Computed values

TiInS2 in C2/m | r²SCAN | colour CIELAB (L*) 72 | colour CIELAB (a*) -1 | colour CIELAB (b*) 5 | colour CIELAB (C*) 5
Mn2LaGeSi in I4mm | r²SCAN | log moment slope with log volume 0.60 | hydrostatic bulk modulus 82.3 GPa
Au7PdSr2 in P-4m2 | r²SCAN | states at the Fermi level 0.20 per eV per atom
Ni21Si2B6 in Fm-3m | r²SCAN | mean Bader charge (Ni) 0.02 e | mean Bader charge (Si) 0.66 e | mean Bader charge (B) -0.29 e
InAu9Ag2 in P4/mmm | r²SCAN | permittivity at 633 nm (ε1) -13 | permittivity at 633 nm (ε2) 3.5
C18H10Cl2N2O4 in P2_1/c | HSE06 | theoretical band gap 1.8 eV
Nb2PtSe2S4 in C2/m | r2SCAN+rVV10 | mean interband ε2 from 800 to 2500 nm 4.9
Zn4Rh5Co in P4/mmm | r²SCAN | states at the Fermi level 0.47 per eV per atom